r2SCAN run on Zn3Cd2In2S8 (space group F222), -1.2% biaxial strain in the (001) plane finished: lowest optical phonon frequency at Γ (imaginary shown as negative) = 40.83 cm-1